First-principles data

We ran transition-state theory on CCSD(T)//PBE0-D3(BJ) on the gas-phase reaction Ge(OiPr)2 → Ge(OH)(OiPr) + propene (remark: not checked against measurements) and found that its decadic logarithm of k∞ in s⁻¹ at a temperature of 200 °C is -15.1, its decadic logarithm of k∞ in s⁻¹ at a temperature of 300 °C is -10.1 and its decadic logarithm of k∞ in s⁻¹ at a temperature of 400 °C is -6.5. When the gas-phase dissociative ionization e⁻ + WCl3 → WCl2 + Cl⁺ + 2 e⁻ is calculated with CCSD(T)//ωB97X-D3(BJ) (remark: not checked against measurements; a ground state's spin is unsure), the 0 K thermochemical limit for the reaction is 17.27 eV. We ran detailed balance with unit sticking on RPBE//rev-vdW-DF2 on CH<sub>3</sub>C(CH<sub>3</sub>)NH* on W(110) (remark: the same calculation in rev-vdW-DF2 missed its lab check on binding energies) and found that its lg(k<sub>des</sub>/s⁻¹) at T = 200 °C is 8.0, its lg(k<sub>des</sub>/s⁻¹) at T = 300 °C is 9.8 and its lg(k<sub>des</sub>/s⁻¹) at T = 400 °C is 11.1. We ran PBEsol ΔSCF on r2SCAN+rVV10 geometries on a Cl atom (bonded to Al; accepting an H bond from O) of intact adsorbed AlMe2Cl on amorphous HfO<sub>2</sub> with a surface OH density of 6.7 nm⁻² (adsorbed at a surface density of 0.84 × 10¹⁴ per cm²) (remark: its lab check passed, but had no case like this; one small patch, and a learned potential made the glass) and found that its binding energy E<sub>b</sub> of the chlorine 2p3/2 level with respect to the vacuum level of the surface without adsorbates (calibrated to one measured line) is 203.17 eV. We ran r2SCAN on Ga diffusion along the Σ5 (210)[001] symmetric tilt grain boundary in fcc Al (remark: this method missed its lab check) and found that its energy barrier for migration along [001] of the pair formed by Ga on an Al site and an Al vacancy is 0.47 eV, its energy barrier for migration along [1-20] of the pair formed by Ga on an Al site and an Al vacancy is 0.53 eV and its Ga interstitial/interstitialcy migration energy, [001] direction is 0.50 eV. When the 180-degree domain wall lying in (100) in ferroelectric Pca21 ZrO<sub>2</sub> (no reversal of the tetragonal pattern, polar layers displaced by half a cell, a strained 0% and b strained -1.5% in the plane normal to the polar axis) is calculated with r2SCAN (remark: not checked against measurements), the DW energy is 382.8 mJ/m², the coherent domain-wall motion barrier per step, with O kept in its cation tetrahedron is 7.5 mJ/m² and the polarization step across the wall, oxygen staying in its cation tetrahedron is 109.1 μC cm⁻². We ran LAK on r2SCAN geometries on an O atom (bonded to 1 Ga and 3 Zn at 1.85 to 2.12 Å) in amorphous InGaZnO4 (cooled at 3 K/ps) (defect-free, quenched sample 7) (remark: such values missed their lab check; a learned potential made the glass) and found that its C_Q (e²qQ/h) of ¹⁷O is 1.37 MHz. We ran PBEsol on tetragonal MoSi<sub>2</sub> in I4/mmm (C11b phase, tensile loading in the [001] direction with the other stresses relaxed, hydrostatic pressure fixed at 8 GPa, stress and strain measured from the hydrostatically loaded state) (remark: not checked against measurements; in r2SCAN an instability sets in before the peak) and found that its tensile σ<sub>ideal</sub> (first true-stress peak) is 42.7 GPa and its nominal tensile strain at the stress maximum is 20 %. We ran ωB97M-V//ωB97X-D3(BJ) on Ag(allyl)(g) + e⁻ → Ag(g) + allyl⁻(g) (remark: not checked against measurements) and found that its 0 K thermochemical limit for the reaction is 0.77 eV. We ran r2SCAN+rVV10//rev-vdW-DF2 on the reaction SiH3OC(CH3)(CHC(CH3)(O))* → SiH2OC(CH3)(CHC(CH3)(O))* + H* on Sc/Si-terminated ScSi(010) (axes c < a < b) (remark: the same calculation in rev-vdW-DF2 missed its lab check; it probably has a faster way to split) and found that its E<sub>TS</sub> − E(gas-phase reactant) is -3.10 eV. When Si–C bond oxidation by H<sub>2</sub>O<sub>2</sub> in aqueous solution for the SiF<sub>3</sub>-CH<sub>3</sub> cluster model of low-k organosilicate glass (3 extra explicit H2O, [etchant] = 1 M, multistep oxidation pathway) is calculated with LC-ωPBE-D3(BJ)/SMD//B3LYP-D4 (remark: this method missed its lab check; in ωB97M-V/SMD it lies below a neighboring minimum, so is no barrier from that side), the ΔG‡(TS1) vs. separated reactants (Si–O formation + H transfer, 25 °C) is 51.1 kJ/mol. We ran optB88-vdW//rev-vdW-DF2 on Ru(cyclo[CCHCHCHCH])Cp adsorbed on Ru(10-15) (remark: the same calculation in rev-vdW-DF2 missed its lab check) and found that its E<sub>form</sub> (ref. Ru(s), CH<sub>4</sub>(g), H<sub>2</sub>(g)) is 8.17 eV. When Fe on the Si site in 4H-SiC in P6<sub>3</sub>mc (4H polytype, charge +1, spin 3/2, on the hexagonal site of Si, about C3v symmetry, nucleus: C with 3 Si at 1.87 to 1.88 Å and 1 Fe at 1.94 Å, 1.94 Å from the atom with the most spin) is calculated with r2SCAN on HSE06 geometries (remark: the ground state is unsure), the integrated spin magnetization in the atom's Voronoi volume is 0.179 electrons. When the bond scission of adsorbed CH<sub>3</sub>C(CH)NC(CH<sub>3</sub>)(O)O that gives CH<sub>3</sub>C(CH)NC(CH<sub>3</sub>)O* and O* on copper (111) is calculated with r2SCAN+rVV10//rev-vdW-DF2 (remark: the same calculation in rev-vdW-DF2 missed its lab check), the activation energy from the adsorbed reactant is 0.21 eV. We ran r2SCAN+rVV10 on an orthorhombic (Pca2_1) Hf<sub>0.5</sub>Zr<sub>0.5</sub>O<sub>2</sub>(001) ferroelectric capacitor with W(110) electrodes at zero bias (8 cation planes thick, ordered alloy, bcc W strained to fit the film, abrupt single-domain model, polarization counted from cubic fluorite, with 1/2 H added for each outermost cation at its top interface, polarized toward the top interface, at the interface that the polarization points toward) (remark: not checked against measurements) and found that its areal density of Zr(film)–W(electrode) contacts is 13.9 per nm², its minimum d(Zr–W) across the interface (film Zr, electrode W) is 2.82 Å, its mean contact distance between the film's zirconium and the electrode's tungsten atoms is 3.23 Å, its areal density of Hf(film)–W(electrode) contacts is 13.9 per nm², its minimum d(Hf–W) across the interface (film Hf, electrode W) is 2.87 Å and its mean contact distance between the film's hafnium and the electrode's tungsten atoms is 3.27 Å. We ran PBE0-D3(BJ)/SMD//B3LYP-D4 with no outer waters on the aqueous half-reaction [SbOCl2(OH)3]²⁻ + 2 H⁺ + 2 e⁻ ⇌ [SbCl2(OH)3]²⁻ + H2O (remark: the same calculation in ωB97M-V/SMD missed its lab check; the method's mean absolute error on like measurements is 0.38 V) and found that its standard electrode potential relative to the standard hydrogen electrode (SHE) is 0.95 V. When an O atom (bonded to 4 In at 2.13 to 2.38 Å) in amorphous In-Ga-Zn oxide (In:Ga:Zn = 10:1:1) (defect-free, quenched sample 4) is calculated with r2SCAN with semicore states (remark: such values missed their lab check; a learned potential made the glass; the sign means little, as η is near 1), the C_Q (e²qQ/h) of ¹⁷O is -2.89 MHz. When gaseous MoCl3(NEtMe)⁻ (quartet, anion of: trichloro(ethylmethylamido)molybdenum) is calculated with ωB97X-D3(BJ), the shortest distance from the central molybdenum atom to a ligand chlorine atom is 2.349 Å, the maximum Mo–Cl distance (central atom to ligand) is 2.411 Å, the Mo–N separation is 1.941 Å, the smallest chlorine–molybdenum–chlorine angle is 97 °, the largest Cl–Mo–Cl bond angle is 146 ° and the smallest angle subtended at molybdenum by its chlorine and nitrogen neighbours is 97 °. We ran r2SCAN + dilute-defect thermodynamics on a Si-on-Ti antisite defect in hexagonal Ti<sub>5</sub>Si<sub>3</sub> in P6<sub>3</sub>/mcm (6-fold site with site symmetry m2m) (remark: not checked against measurements; uses lower magnetic states in which it wasn't relaxed) and found that its E<sub>f</sub>^eff (300 °C, stoichiometric) is 4.34 eV, its effective formation energy at 300 °C with 0.2 at.% excess Si is 1.78 eV and its effective formation energy at 300 °C with 0.2 at.% excess Ti is 5.95 eV. We ran scalar-relativistic Hartree-Fock on a pair of neutral Ca and Hg atoms in vacuum (head-on approach along the lowest potential curve found, at the stated c.m. energy) (remark: not checked against measurements) and found that its distance of closest approach r<sub>0</sub> at E = 1000 eV is 0.639 Å and its distance of closest approach r<sub>0</sub> at E = 3000 eV is 0.4502 Å. We ran r2SCAN+rVV10 on halite-type Ga<sub>0.75</sub>Sc<sub>0.25</sub>N with lanthanum replacing 2.08% of the host cations (σ = 0, single SQS configuration, Ga<sub>35</sub>Sc<sub>12</sub>LaN<sub>48</sub>) and found that its average AIM (Bader) charge of Ga is 1.70 e, its average AIM (Bader) charge of Sc is 1.92 e, its average AIM (Bader) charge of La is 1.80 e and its average AIM (Bader) charge of N is -1.76 e. We ran harmonic transition-state theory on rev-vdW-DF2 on the surface step SiI<sub>2</sub>OC(CH<sub>3</sub>)(CHC(CH<sub>3</sub>)(O))* → acac* + SiI<sub>2</sub>* on the Co/Si-terminated CoSi(100) surface (acac: acetylacetonate) (remark: this method missed its lab check on barriers; the barrier may be too low, as DFT didn't follow the whole path) and found that its log10 k<sub>b</sub> (s⁻¹ per site, unit coverages) at 300 °C is 5.1. We ran PBE0-D3(BJ)//ωB97X-D3(BJ) on the reaction ZnF(NH<sub>2</sub>)(g) → ZnF(g) + NH<sub>2</sub>(g) (remark: not checked against measurements) and found that its bond strength (BDE, 0 K) is 3.39 eV. When the transition state in the aqueous cleavage of the Si-H bond of SiH(SiH3)2-H (a cluster model of silicon) by HF with H3O⁺ (3 further explicit waters, etchant at 1 mol/L, its parts already together, direct path with no adduct; at this point: Si-F forms, Si-H breaks and 3 H transfers) is calculated with ωB97M-V/SMD//B3LYP-D4, the Wiberg bond index of the Si–H bond to the leaving group is 0.44, the intrinsic atomic orbital (IAO) charge on the Si center is 0.51 e, the IAO atomic charge on the departing H atom is -0.27 e and the Wiberg bond index (WBI) for the incipient Si–F bond is 0.36. We ran r2SCAN+rVV10 on KNbO<sub>3</sub> crystallized in a perovskite lattice (-1% biaxially strained (001) film, Cm structure) (remark: not checked against measurements; functionals give different space groups) and found that its strain energy relative to the unstrained cell is 5.3 meV per formula unit and its mean in-plane stress (positive for tension) is -1.5 GPa. We ran HSE06 on r2SCAN geometries on a Ga atom (with a share of the trapped electrons; neighbours O at 1.85, 1.90 and 1.93 Å; nearest metal Ga at 2.47 Å; 1.4 Å from the defect) at an O vacancy (charge 0; the missing O was bonded to 2 Ga and 1 Zn; nearest metals Ga at 1.4 Å, Ga at 1.4 Å, Zn at 2.1 Å, In at 3.1 Å and Zn at 3.2 Å) in amorphous In-Ga-Zn-O (In:Ga:Zn = 1:1:2) (remark: such values missed their lab check; a learned potential made the glass) and found that its nuclear quadrupole coupling constant C_Q of ⁷¹Ga is -20.0 MHz and its electric field gradient asymmetry parameter is 0.30. We ran B3LYP-D4/C-PCM with 12 explicit outer waters on [FeCl<sub>6</sub>]3− in water (octahedral, S = 5/2) and found that its average iron–chlorine bond length is 2.448 Å, its count of donated hydrogen bonds to outer-sphere water is 0.00 and its n<sub>HB</sub> accepted from outer-shell waters is 12. When a Ga atom (bonded to 5 O; to 4 O without the defect; 2.37 Å from the defect) at interstitial H (charge -1; as a hydroxyl; nearest metals Ga at 2.4 Å, Ga at 2.4 Å, Ga at 2.5 Å, Ga at 2.8 Å and Ga at 3.2 Å) in Ga<sub>2</sub>O<sub>3</sub> in the amorphous state is calculated with r2SCAN (remark: not checked against measurements; a learned potential made the glass; metals trap two of the electrons, and in HSE06 such forms are almost never as stable as charge +1; includes a lasting rearrangement of the glass; without the cell's charged background, about 0.2 eV higher per unit of positive charge; with the core hole its sign may differ), the initial-state gallium 1s core-electron binding energy minus its mean value in the film without defects is -0.03 eV and the ΔE<sub>B</sub>(Ga 1s, initial state) with respect to the same site in the defect-free cell is 0.03 eV. When the surface reaction Mo(C<sub>6</sub>H<sub>6</sub>)(NH<sub>3</sub>)(ads) → Mo(C<sub>6</sub>H<sub>6</sub>)(ads) + NH<sub>3</sub>(ads) on Mo/N-terminated β-Mo<sub>2</sub>N(001) is calculated with harmonic transition-state theory on optB88-vdW//rev-vdW-DF2 (remark: the same calculation in rev-vdW-DF2 missed its lab check on barriers; close to its periodic image, so may depend on the cell's size), the 200 °C forward rate constant, log10(k/s⁻¹) is 5.3, the 300 °C forward rate constant, log10(k/s⁻¹) is 6.5 and the 400 °C forward rate constant, log10(k/s⁻¹) is 7.5. We ran r2SCAN+rVV10 on a surface N atom (bonded to 3 Ti, and to Hf of the adsorbate; level with the adsorbate-free surface's top heavy atom) beside the adsorbed product of the step N-H* + Hf(NMe2)4 → N-Hf(NMe2)3* + HNMe2 on TiN(111) slab capped by a complete layer of NH in place of the next N plane (adsorbed at a surface density of 1.08 × 10¹⁴ per cm²) (remark: an idealized termination; the product may have lower forms) and found that its minimum N–Ti bond length is 1.95 Å, its longest N–Ti bond is 2.02 Å and its length of the N-Hf bond to the adsorbed species is 2.20 Å. We ran r2SCAN+rVV10 on a dangling bond of As3≡Ga• type near the GaAs(110)/HfO<sub>2</sub> interface (1.0 Å into the GaAs from interface 1, the upper (110) face of GaAs against HfO2, total charge 0, reaction: Ga• + H2 → Ga-H + H) (remark: one path at one site in one model; the H2 is bound to the site; the released atom ends up bonded, not free; not checked against measurements) and found that its E<sub>a</sub> (forward) is 0.72 eV. When hexagonal Pt<sub>2</sub>B in P6<sub>3</sub>/mmc is calculated with optB88-vdW//rev-vdW-DF2 (remark: not checked against measurements), the E<sub>form</sub> is -0.1 eV/atom.